First-principles data

Formula; Symmetry; Case; Theory; Surface energy [J/m2]
Ca2AgTaO6; P2_1/m, No. 11; (010) surface plane; DFT (r2SCAN); 1.17
GaC3NH12; R3m; (13-41) surface; r²SCAN+rVV10; 0.13
Li4La3Sb4; Immm; (001) surface; r²SCAN+rVV10; 0.89
TaWB; Cmcm, No. 63; (130) surface plane; DFT (r2SCAN); 4.04
arsenic(III) selenide; Pnma, No. 62; (201) surface plane; r²SCAN+rVV10; 0.23
La3IrSn; Pnma, No. 62; (111) surface plane; DFT (r2SCAN); 0.84
Cu2ZnSiTe3S; Cm, No. 8; (221) surface plane; DFT (r2SCAN); 0.38
MgBeTe2; I-42d; (103) surface; r²SCAN+rVV10; 0.61
HgZnSeS; R3m, No. 160; (01-18) surface plane; r²SCAN+rVV10; 0.47
Ni5GaAl2; Cmmm, No. 65; (001) surface plane, no spin; DFT (r2SCAN); 2.22
CsSH; I4/m; (101) surface; DFT (r2SCAN); 0.17
ZnMnSi2O6; C2/c; (100) surface; r²SCAN+U; 1.00